Al1 Co1 Ru1 V1 in F-43m, no. 216
functional: DFT-r2SCAN
absorption of a small sphere in water (400 to 700 nm): 6.7 μm²/μm³
absorption of a small sphere in water (700 to 1350 nm): 2.8 μm²/μm³

Sr2MnPaS6 in P21/c
functional: DFT-r2SCAN
states at the Fermi level: 0.065 per eV per atom

La2 Mg1 Zn6 in P-3m1, no. 164
functional: DFT-r2SCAN
mean interband ε2 from 800 to 2500 nm: 46

Sr2SnSe4 in P21/c
functional: r2SCAN+rVV10
electron effective mass: 0.33 electron masses